First-principles data

ZrY₂O₅ [C2/c, monoclinic]
functional: HSEsol
calculated widest gap near the Fermi level: 5.862 eV
calculated gap between filled and empty levels: 5.862 eV

CrZnPO₅ [P-1, triclinic]
functional: r²SCANh
calculated widest gap near the Fermi level: 3.611 eV
calculated gap between filled and empty levels: 3.611 eV
largest spin moment on one atom: 2.508 μB

Rb4HfTe4 [I-42m], P substituting for Te, 1 in 16
functional: HSE06
calculated widest gap near the Fermi level: 1.697 eV
calculated gap between filled and empty levels: 1.088 eV
net spin moment of the cell: 1 μB
largest spin moment on one atom: 0.438 μB

MgBiO3 [R3], Pb substituting for Bi (site 1 of 2), 25% Pb
functional: r2SCAN
calculated widest gap near the Fermi level: 0.994 eV
calculated gap between filled and empty levels: 0.294 eV

Ga3Al3P4As2 [Pm], neutral Ga vacancy (next to 4 P), 24-atom cell
functional: HSE06
remark: doubtful: a missing or small moment may come from starting with too little spin, or none
calculated widest gap near the Fermi level: 1.621 eV
calculated gap between filled and empty levels: 0.000 eV

MnMg₂I₆, neutral vacant manganese site in a sheet, 36 atoms/cell
functional: HISS
calculated widest gap near the Fermi level: 4.339 eV
calculated gap between filled and empty levels: 0.123 eV
net spin moment of the cell: 13 μB
largest spin moment on one atom: 4.698 μB

GaSc₃Y₂N₆ [C2/m, monoclinic]
functional: HSE06
calculated widest gap near the Fermi level: 1.356 eV
calculated gap between filled and empty levels: 1.356 eV

Ga3Al2As3Sb2 [Imm2], neutral As interstitial, 30-atom cell
functional: HSE06
remark: doubtful
calculated widest gap near the Fermi level: 0.365 eV
net spin moment of the cell: 1 μB